First-principles data

Within r2SCAN, the carbon–titanium complex (C_Si–Ti_Si) in 4H-carborundum (4H polytype, charge -1, C1 symmetry, atom: the defect's C, with 4 C as neighbours) is found to have a single-atom (Einstein) wavenumber (stiffest axis, with all other atoms held) of 740 cm-1, a single-atom (Einstein) wavenumber (middle axis, with all other atoms held) of 680 cm-1 and a single-atom (Einstein) wavenumber (softest axis, with all other atoms held) of 669 cm-1.
Within HSE06 at r2SCAN's lattice, the fluorine–phosphorus complex (F_O–P_Si) in sinoite (disilicon dinitride oxide) (charge 0, C1 symmetry, atom: the defect's F, with 1 Si as neighbours) is found to have a single-atom (Einstein) wavenumber (stiffest axis, with all other atoms held) of 722 cm-1.
Within r2SCAN, the nitrogen–silicon complex (N_As–Si_As) in zincblende gallium(III) arsenide (charge -1, Cs symmetry, atom: the defect's N, with 4 Ga as neighbours) is found to have a single-atom (Einstein) wavenumber (stiffest axis, with all other atoms held) of 453 cm-1, a single-atom (Einstein) wavenumber (middle axis, with all other atoms held) of 438 cm-1 and a single-atom (Einstein) wavenumber (softest axis, with all other atoms held) of 415 cm-1.
Within r2SCAN, Mg on C's site next to interstitial H in C (Fd-3m) (charge 0, Cs symmetry, atom: the defect's Mg, with 1 H and 10 C as neighbours) (remark: may depend on the cell's size and k-points) is found to have a single-atom (Einstein) wavenumber (stiffest axis, with all other atoms held) of 694 cm-1, a single-atom (Einstein) wavenumber (middle axis, with all other atoms held) of 691 cm-1 and a single-atom (Einstein) wavenumber (softest axis, with all other atoms held) of 405 cm-1.
B on Mg's site next to a vacancy of O in MgO (Fm-3m) (charge 0, Cs symmetry, atom: the defect's B, with 2 O and 3 Mg as neighbours) was studied in r2SCAN, where its single-atom (Einstein) wavenumber (stiffest axis, with all other atoms held) equals 630 cm-1, its single-atom (Einstein) wavenumber (middle axis, with all other atoms held) equals 595 cm-1 and its single-atom (Einstein) wavenumber (softest axis, with all other atoms held) equals 460 cm-1.
Fluorine incorporated on the oxygen sublattice (F_O) in ordered Hf0.5Zr0.5O2 (Pc, #7) (polar orthorhombic phase, Hf and Zr in alternate (001) planes, charge -1, at a 3-fold site of O, C1 symmetry, atom: the defect's F, with 2 Zr, 1 Hf and 4 O as neighbours) was studied in PBEsol at r2SCAN's lattice, where its single-atom (Einstein) wavenumber (stiffest axis, with all other atoms held) equals 414 cm-1.
Within PBEsol at r2SCAN's lattice, the magnesium–silicon complex (Mg_B–Si_B) in zincblende boron nitride (charge 0, C1 but nearly Cs symmetry, atom: the defect's Si, with 4 N as neighbours) is found to have a single-atom (Einstein) wavenumber (stiffest axis, with all other atoms held) of 717 cm-1.
Magnesium incorporated on the zirconium sublattice (Mg_Zr) in monoclinic zirconium oxide (P21/c, #14) (charge -2, C1 symmetry, atom: the defect's Mg, with 7 O as neighbours) was studied in RPBE at r2SCAN's lattice, where its single-atom (Einstein) wavenumber (stiffest axis, with all other atoms held) equals 309 cm-1.
The aluminum–aluminum complex (Al_Y–Al_Y) in cubic yttrium(III) oxide (charge 0, C1 symmetry, atom: the defect's Al with the shorter distance to its nearest O, with 4 O as neighbours) was studied in r2SCAN (remark: the structure may be metastable in r2SCAN), where its single-atom (Einstein) wavenumber (stiffest axis, with all other atoms held) equals 459 cm-1, its single-atom (Einstein) wavenumber (middle axis, with all other atoms held) equals 429 cm-1 and its single-atom (Einstein) wavenumber (softest axis, with all other atoms held) equals 399 cm-1.
Mg on Sc's site next to N on O's site in cubic Sc2O3 (Ia-3) (charge +3, C1 symmetry, atom: the defect's Mg, with 5 O as neighbours) was studied in r2SCAN, where its single-atom (Einstein) wavenumber (stiffest axis, with all other atoms held) equals 386 cm-1, its single-atom (Einstein) wavenumber (middle axis, with all other atoms held) equals 372 cm-1 and its single-atom (Einstein) wavenumber (softest axis, with all other atoms held) equals 321 cm-1.
Within r2SCAN, P on Se's site in zinc-blende ZnSe (F-43m) (charge -1, Td symmetry, atom: the defect's P, with 4 Zn as neighbours) is found to have a single-atom (Einstein) wavenumber (stiffest axis, with all other atoms held) of 335 cm-1, a single-atom (Einstein) wavenumber (middle axis, with all other atoms held) of 335 cm-1 and a single-atom (Einstein) wavenumber (softest axis, with all other atoms held) of 335 cm-1.
Silicon incorporated on the aluminum sublattice (Si_Al) in θ-aluminium oxide (C2/m, #12) (charge +1, Cs symmetry, atom: the defect's Si, with 4 O as neighbours) was studied in r2SCAN, where its single-atom (Einstein) wavenumber (stiffest axis, with all other atoms held) equals 682 cm-1, its single-atom (Einstein) wavenumber (middle axis, with all other atoms held) equals 657 cm-1 and its single-atom (Einstein) wavenumber (softest axis, with all other atoms held) equals 604 cm-1.
The boron–oxygen complex (B_Si–O_i) in zincblende Si0.5Ge0.5 (F-43m, #216) (an ordered alloy, charge -1, C1 but nearly Cs symmetry, atom: the defect's B, with 4 Ge as neighbours) was studied in r2SCAN (remark: the structure may be metastable in r2SCAN), where its single-atom (Einstein) wavenumber (stiffest axis, with all other atoms held) equals 574 cm-1, its single-atom (Einstein) wavenumber (middle axis, with all other atoms held) equals 525 cm-1 and its single-atom (Einstein) wavenumber (softest axis, with all other atoms held) equals 523 cm-1.
The scandium–silicon complex (Sc_Hf–Si_Hf) in polar orthorhombic hafnium dioxide (Pca21, #29) (charge -1, C1 symmetry, atom: the defect's Si, with 4 O as neighbours) was studied in r2SCAN (remark: the structure may be metastable in r2SCAN), where its single-atom (Einstein) wavenumber (stiffest axis, with all other atoms held) equals 597 cm-1, its single-atom (Einstein) wavenumber (middle axis, with all other atoms held) equals 544 cm-1 and its single-atom (Einstein) wavenumber (softest axis, with all other atoms held) equals 488 cm-1.
The boron–vacancy complex (B_Ga–V_N) in wurtzite gallium(III) nitride (charge +3, Cs symmetry, atom: the defect's B, with 3 N as neighbours) was studied in r2SCAN, where its single-atom (Einstein) wavenumber (stiffest axis, with all other atoms held) equals 822 cm-1, its single-atom (Einstein) wavenumber (middle axis, with all other atoms held) equals 801 cm-1 and its single-atom (Einstein) wavenumber (softest axis, with all other atoms held) equals 667 cm-1.
Within r2SCAN, the nitrogen–sodium complex (N_O–Na_Zn) in wurtzite zinc(II) oxide (charge +2, C1 symmetry, atom: the defect's N, with 1 O, 2 Zn and 1 Na as neighbours) is found to have a single-atom (Einstein) wavenumber (stiffest axis, with all other atoms held) of 1071 cm-1, a single-atom (Einstein) wavenumber (middle axis, with all other atoms held) of 418 cm-1 and a single-atom (Einstein) wavenumber (softest axis, with all other atoms held) of 177 cm-1.
The arsenic–hydrogen complex (As_Ge–H_i) in rutile germanium oxide (P42/mnm, #136) (charge 0, C1 symmetry, atom: the defect's H, with 1 O as neighbours) was studied in r2SCAN, where its single-atom (Einstein) wavenumber (stiffest axis, with all other atoms held) equals 3314 cm-1, its single-atom (Einstein) wavenumber (middle axis, with all other atoms held) equals 1290 cm-1 and its single-atom (Einstein) wavenumber (softest axis, with all other atoms held) equals 705 cm-1.
Within r2SCAN, the oxygen–oxygen complex (O_P–O_P) in 3C-gallium(III) phosphide (charge +2, C2v symmetry, atom: the other of the defect's two O, with 3 Ga as neighbours) is found to have a single-atom (Einstein) wavenumber (stiffest axis, with all other atoms held) of 419 cm-1, a single-atom (Einstein) wavenumber (middle axis, with all other atoms held) of 394 cm-1 and a single-atom (Einstein) wavenumber (softest axis, with all other atoms held) of 270 cm-1.
The beryllium–zirconium complex (Be_Al–Zr_Al) in wurtzite aluminium nitride (charge +1, C1 symmetry, atom: the defect's Be, with 3 N as neighbours) was studied in HSE06 at r2SCAN's lattice, where its single-atom (Einstein) wavenumber (stiffest axis, with all other atoms held) equals 705 cm-1.
The vacancy–hydrogen complex (V_Ga–H_i) in zincblende gallium(III) antimonide (charge -2, C3v symmetry, atom: the defect's H, with 1 Sb as neighbours) was studied in r2SCAN, where its single-atom (Einstein) wavenumber (stiffest axis, with all other atoms held) equals 1906 cm-1, its single-atom (Einstein) wavenumber (middle axis, with all other atoms held) equals 382 cm-1 and its single-atom (Einstein) wavenumber (softest axis, with all other atoms held) equals 377 cm-1.
Within r2SCAN, the beryllium–oxygen complex (Be_In–O_P) in cubic indium(III) phosphide (F-43m, #216) (charge 0, C3v symmetry, atom: the defect's Be, with 3 P as neighbours) is found to have a single-atom (Einstein) wavenumber (stiffest axis, with all other atoms held) of 514 cm-1, a single-atom (Einstein) wavenumber (middle axis, with all other atoms held) of 514 cm-1 and a single-atom (Einstein) wavenumber (softest axis, with all other atoms held) of 315 cm-1.
The fluorine–nitrogen complex (F_O–N_O) in anatase titania (charge 0, Cs symmetry, atom: the defect's F, with 3 Ti, 1 O and 1 N as neighbours) was studied in r2SCAN, where its single-atom (Einstein) wavenumber (stiffest axis, with all other atoms held) equals 470 cm-1, its single-atom (Einstein) wavenumber (middle axis, with all other atoms held) equals 269 cm-1 and its single-atom (Einstein) wavenumber (softest axis, with all other atoms held) equals 195 cm-1.
The oxygen–hydrogen complex (O_Se–H_i) in 2H-tungsten(IV) selenide (P63/mmc, #194) (2H polytype, at the measured lattice, charge 0, C3v symmetry, atom: the defect's O, with 1 H and 3 W as neighbours) was studied in r2SCAN (remark: a nearby empty level may soften the modes too much), where its single-atom (Einstein) wavenumber (stiffest axis, with all other atoms held) equals 914 cm-1, its single-atom (Einstein) wavenumber (middle axis, with all other atoms held) equals 447 cm-1 and its single-atom (Einstein) wavenumber (softest axis, with all other atoms held) equals 443 cm-1.